Computed values

otherwise Cl-covered Si(001)-2×1, reaction Al(CH3)3(g) → Al(CH3)2* + CH3* (dissociative adsorption) at the two atoms of one dimer (bare Si and bare Si), 2.36 nm² cell
functional: r2SCAN+rVV10
remark: this method missed its lab check on barriers; no saddle was found
activation barrier (from the start of the path): 0.00 eV

single-silanol-terminated (101) surface of α-cristobalite SiO2 with a hydroxyl density of 4.9 nm⁻², etch step (*O)3Si(OH) + HCOOH(g) → (*O)2Si(OCHO)(OH) + *OH (HCOOH breaking the Si-O back bond), in-plane cell area of 1.63 nm²
functional: HSE06-D3(BJ)//r2SCAN+rVV10
remark: r2SCAN+rVV10 missed its lab check on barriers
E_act (adsorbed reactants → TS): 1.70 eV
ΔETS vs. isolated reactants: 0.87 eV
Ea,rev: 0.16 eV
overall energy barrier (largest rise from any state to a later one): 1.70 eV